| compound | case | theory | remark | stable charge with the Fermi level at the VBM of β-Ga2O3 [e] | stable charge with the Fermi level at the CBM of β-Ga2O3 [e] |
|---|---|---|---|---|---|
| H interstitial near the a-Al2O3/β-Ga2O3(-201) interface | 0.2 Å into the β-Ga2O3 from interface 1, bonded to 1 O at charge +1, bonded to 3 Al at charge -1 | HISS | one site in one model; shallow levels aren't counted; includes a wider rearrangement of the stack | 1 | -1 |
| H interstitial near the a-SiO2/β-Ga2O3(-201) interface | 5.2 Å into the β-Ga2O3 from interface 1, bonded to 1 O at charge +1, bonded to 1 Ga at charge -1 | HISS | one site in one model; shallow levels aren't counted; its depth differs with its charge | 1 | -1 |